First-principles data

## dissociative attachment process e + MoClBr4 → Cl + MoBr4⁻ in the gas phase
CCSD(T)//ωB97X-D3(BJ) results
remark: not checked against measurements; some of this molecule's thresholds have a large triples correction
thermochemical threshold energy at 0 K: -1.07 eV

## gas-phase ion-pair formation e⁻ + AlMe3 → AlMe2⁺ + CH3⁻ + e⁻
CCSD(T)//ωB97X-D3(BJ) results
remark: not checked against measurements
thermochemical threshold energy at 0 K: 9.66 eV

## gas-phase dissociative electron attachment e⁻ + SiCl3(NHMe) → SiCl3⁻ + NHMe
PBE0-D3(BJ)//ωB97X-D3(BJ) results
remark: not checked against measurements
thermochemical threshold energy at 0 K: 1.43 eV

## the gas-phase ion-pair formation e⁻ + Ti(MeCp)I3 → Ti(MeCp)I2⁺ + I⁻ + e⁻
ωB97M-V//ωB97X-D3(BJ) results
remark: not checked against measurements
thermochemical threshold energy at 0 K: 6.63 eV

## the gas-phase ion-pair formation e⁻ + Rh(allyl)(CO)2 → Rh(CO)2⁻ + allyl⁺ + e⁻
PBE0-D3(BJ)//ωB97X-D3(BJ) results
remark: not checked against measurements
thermochemical threshold energy at 0 K: 9.34 eV

## process e⁻ + ZrCl3(O2CH) → ZrCl3⁻ + O2CH (DEA, gas phase)
B2GP-PLYP-D3(BJ)//ωB97X-D3(BJ) results
remark: not checked against measurements; a ground state's spin is unsure; spin-contaminated
thermochemical threshold energy at 0 K: 4.18 eV

## gas-phase ion-pair formation e⁻ + AlMe2(iPr) → AlMe2⁺ + iPr⁻ + e⁻
ωB97M-V//ωB97X-D3(BJ) results
remark: not checked against measurements
thermochemical threshold energy at 0 K: 9.43 eV

## dissociative attachment process e + FeI(CO) → I + Fe(CO)⁻ in the gas phase
ωB97M-V//ωB97X-D3(BJ) results
remark: not checked against measurements; spin-contaminated
thermochemical threshold energy at 0 K: 2.76 eV

## Br⁻ formation from gaseous CBr3 by electron-induced ion-pair dissociation, leaving CBr2⁺
r2SCAN-D4//ωB97X-D3(BJ) results
remark: not checked against measurements
thermochemical threshold energy at 0 K: 7.72 eV

## gas-phase dissociative ionization e⁻ + SbH2(OEt) → SbH(OEt)⁺ + H + 2 e⁻
CCSD(T)//ωB97X-D3(BJ) results
remark: not checked against measurements
thermochemical threshold energy at 0 K: 10.30 eV

## gas-phase electron-impact dissociative ionization e + ZrH3Cl → ZrH2Cl⁺ + H + 2e
r2SCAN-D4//ωB97X-D3(BJ) results
remark: not checked against measurements
thermochemical threshold energy at 0 K: 10.46 eV

## gas-phase dissociative electron attachment e⁻ + BMeF → BF + CH3⁻
ωB97M-V//ωB97X-D3(BJ) results
remark: not checked against measurements
thermochemical threshold energy at 0 K: 2.00 eV

## gas-phase dissociative ionization e⁻ + GeCl2(NMe2)2 → GeCl2(NMe2)⁺ + NMe2 + 2 e⁻
r2SCAN-D4//ωB97X-D3(BJ) results
remark: not checked against measurements
thermochemical threshold energy at 0 K: 10.11 eV

## gas-phase dissociative electron attachment e⁻ + BCl2(dmae) → BCl(dmae)⁻ (as loosely held pieces) + Cl, dmae: 2-dimethylaminoethoxo
r2SCAN-D4//ωB97X-D3(BJ) results
remark: not checked against measurements
thermochemical threshold energy at 0 K: 4.46 eV

## the gas-phase dissociative electron attachment e⁻ + SeO(OH) → SeO + OH⁻
ωB97M-V//ωB97X-D3(BJ) results
remark: not checked against measurements
thermochemical threshold energy at 0 K: 0.87 eV

## dissociative ionization of gaseous Ir(SiH3)(CO)4 by electron impact to give Ir(CO)4 + SiH3⁺ + 2 e⁻
ωB97M-V//ωB97X-D3(BJ) results
remark: not checked against measurements
thermochemical threshold energy at 0 K: 11.00 eV

## the gas-phase dissociative ionization e⁻ + Si(vinyl)F → SiF⁺ + C2H3 + 2 e⁻
PBE0-D3(BJ)//ωB97X-D3(BJ) results
remark: not checked against measurements
thermochemical threshold energy at 0 K: 11.09 eV

## dissociative attachment process e + AsCl2Br → Br + AsCl2⁻ in the gas phase
ωB97M-V//ωB97X-D3(BJ) results
remark: not checked against measurements; a ground state's spin is unsure
thermochemical threshold energy at 0 K: 0.72 eV

## the gas-phase dissociative ionization e⁻ + NiPr → iPr + N⁺ + 2 e⁻, parent molecule: isopropylnitrene
CCSD(T)//ωB97X-D3(BJ) results
remark: not checked against measurements
thermochemical threshold energy at 0 K: 17.48 eV

## electron-impact dissociative attachment of AlCl(OSiH3) gas forming Al(OSiH3) and Cl⁻
PBE0-D3(BJ)//ωB97X-D3(BJ) results
remark: not checked against measurements
thermochemical threshold energy at 0 K: -0.45 eV

## the gas-phase dissociative ionization e⁻ + SeH(tBu) → Se(tBu)⁺ + H + 2 e⁻
PBE0-D3(BJ)//ωB97X-D3(BJ) results
remark: not checked against measurements
thermochemical threshold energy at 0 K: 11.46 eV

## gas-phase dissociative electron attachment e⁻ + SiH(NHMe) → Si(NHMe) + H⁻
ωB97M-V//ωB97X-D3(BJ) results
remark: not checked against measurements
thermochemical threshold energy at 0 K: 2.50 eV

## dissociative electron attachment to gas-phase MoBr yielding Br⁻ and Mo
CCSD(T)//ωB97X-D3(BJ) results
remark: not checked against measurements
thermochemical threshold energy at 0 K: -0.10 eV

## the gas-phase dissociative ionization e⁻ + Mo(C4H6)(CO)3 → Mo(CO)3 + 1,3-C4H6⁺ + 2 e⁻, ligand: butadiene
B2GP-PLYP-D3(BJ)//ωB97X-D3(BJ) results
remark: not checked against measurements
thermochemical threshold energy at 0 K: 11.26 eV